Crystal, Space group, System, Theory, Remark, Calculated energy separation between the highest filled and lowest empty states [eV]
MnFeC2O6, R-3, "point defect Ga_C, 1 in 8", DFT-PBEsol, not the ground state, 0.000
In2GaSb3, Cm, "Sn substituting for Ga, 1 in 5", PBE+D3, -, 0.000
MgCd2S3, Pmn21, "Sb substituting for S (next to 4 Cd), 16.7% Sb", DFT-r2SCAN, -, 0.000
Al2NP, P3m1, under -2% of biaxial strain in the (0001) plane (on the ordered crystal's own axes), mBJ, -, 0.053